Calculated properties

GeBiSbTe4 (R-3m, No. 166) by rVV10 => lowest zone-center optical phonon frequency (negative if imaginary) -25.05 cm⁻¹
BiSbSe3 (R3m) by PBE+D3(BJ) => lowest zone-center optical phonon frequency (negative if imaginary) 48.89 cm⁻¹
PbGeP2 (I-42d) by PET-OMAD-S (machine-learned potential) => lowest zone-center optical phonon frequency (negative if imaginary) 30.76 cm⁻¹
ZrHfO4 (Pnc2), on the lattice of ZrTiO4 by DFT-PBEsol => lowest zone-center optical phonon frequency (negative if imaginary) -104.7 cm⁻¹, relative permittivity ε$_r$ (electronic contribution, averaged over directions) 5.049, direction-averaged n(0) 2.247